CHC(O)CH2O* + O* → CHC(O)CHO* + OH* step on the (111) surface of Cu | harmonic transition-state theory on rev-vdW-DF2 (remark: this method missed its lab check on barriers) | log10 k_fwd (s⁻¹ per site, unit coverages) at 200 °C 2.4 | log10 k_fwd (s⁻¹ per site, unit coverages) at 300 °C 4.3 | log10 k_fwd (s⁻¹ per site, unit coverages) at 400 °C 5.6 | log10 of the reverse rate constant in s⁻¹ at 300 °C, per site at unit coverages -0.6